trigonal MgIn₂S₃ (P3̄m1, no. 164) by r2SCAN => bulk modulus 68 GPa